Simulation summary

Formula, Case, Functional, Remark, Mean absolute ⁷¹Ga quadrupolar coupling constant C_Q over 24 sites where that atom is Ga [MHz], Absolute ⁷¹Ga C_Q (lowest of 24 sites where that metal is Ga) [MHz], Largest magnitude of the ⁷¹Ga quadrupole coupling constant C_Q over 24 sites where the metal is Ga [MHz], Standard deviation (1σ) of the magnitude of the ⁷¹Ga quadrupolar coupling constant C_Q over 24 sites where that atom is Ga [MHz], "Mean ⁷¹Ga NQCC magnitude C_Q, averaged over the 16 sites bonded to 4 O [MHz]", "Mean ⁷¹Ga NQCC magnitude C_Q, averaged over the 6 sites bonded to 5 O [MHz]"
amorphous ternary oxide containing indium and gallium in a mole ratio of 1 to 5, metal atom (of those within 4 Å) whose 1s level changes most at interstitial H (charge +1), HSE06 on r2SCAN geometries, such values missed their lab check; a learned potential made the glass; some sites include a lasting rearrangement of the glass, 19.7, 3.6, 31.9, 6.9, 19.6, 17.4